Q: What does r2SCAN, for the best-conducting or the mean polarisation give for N₈Ti₇Zr [Fm-3m, cubic]?
A: The energy of the lowest plasmon for the best-conducting or the mean polarisation is 2.75 eV.

Task: estimate the r2SCAN, for the best-conducting or the mean polarisation result for B₆Co₂Lu₅ [R-3m, rhombohedral] (remark: above a zero of ε1 at 0.47 eV that is too damped to count).
Answer: energy of the lowest plasmon for the best-conducting or the mean polarisation 17.76 eV

Task: estimate the r2SCAN+rVV10, for the best-conducting or the mean polarisation result for NbMoC [Fdd2] (remark: above a zero of ε1 at 1.61 eV that is too damped to count).
Answer: energy of the lowest plasmon for the best-conducting or the mean polarisation 23.31 eV

Task: estimate the r2SCAN, for the best-conducting or the mean polarisation result for NSiTa₃ [Cmcm, orthorhombic] (remark: above a zero of ε1 at 2.04 eV that is too damped to count).
Answer: energy of the lowest plasmon for the best-conducting or the mean polarisation 21.71 eV